An O atom (bonded to 2 In and 1 Ga; 3.57 Å from the defect) at an O vacancy (charge 0; the missing O was bonded to 1 In, 1 Ga and 1 Zn; nearest metals In at 1.7 Å, Ga at 1.7 Å, Zn at 2.4 Å, Ga at 3.0 Å and Zn at 3.7 Å) in amorphous InGaZnO4 of low density (4.75 g/cm³) was studied in HSE06 on r2SCAN geometries (remark: such values missed their lab check; a learned potential made the glass), where its C_Q(¹⁷O) equals 6.18 MHz.